Calculated properties

| formula | symmetry | functional | remark | result | experiment |
|---|---|---|---|---|---|
| scacchite (MnCl2) | R-3m | revPBE+D3 | D3 may have made this false | ΔEf -1.32 eV atom⁻¹ | formation enthalpy = -112 kcal/mol (298 K) |
| monoclinic WMgO4 | - | r2SCANh | the highest polar mode's | zone-centre transverse optical phonon frequency 892 1/cm | - |